DFT results

We ran PBE on monoclinic Zn2MgS3 (Cm, No. 8) (Cm order) (remark: doubtful: it includes the strain energy of another functional's geometry) and found that its energy relative to the Imm2 order is 3.248 meV/atom.

When monoclinic AlGa2Sb3 (Cm, No. 8) is calculated with PBE, the energy relative to the Imm2 order is -0.249 meV/atom.

We ran MACE-MPA-0 (machine-learned potential) on orthorhombic Pb2SrBaO6 (Pmma, No. 51) (Pmma order with 33% unlike pairs) and found that its energy relative to the Imm2 order is 2.921 meV/atom.

We ran HSE06 on monoclinic AlGa2P3 (Cm, No. 8) (remark: doubtful: it includes the strain energy of another functional's geometry) and found that its energy relative to the Imm2 order is -0.151 meV/atom.

We ran HSEsol on Cu3BrI2 (Cm) (Cm order) (remark: doubtful: it includes the strain energy of another functional's geometry) and found that its energy relative to the Imm2 order is 2.795 meV/atom.

When monoclinic AlGa2N3 (Cm, No. 8) is calculated with MACE-MPA-0 (machine-learned potential), the energy relative to the Imm2 order is 2.177 meV/atom.

We ran revPBE on monoclinic NbTaTiN3 (C2/c, No. 15) (remark: doubtful: it includes the strain energy of another functional's geometry) and found that its energy relative to the Imm2 order is -7.238 meV/atom.